First-principles data

With AFQMC, we obtain for CClN (Imm2) a cohesive energy of 4.223 eV/atom.
Calculations on TiCo2Al2 (R3m) (-3% uniaxial strain along [0001], other dimensions held) with PBEsol+DMFT yield a calculated band gap of 0.00 eV.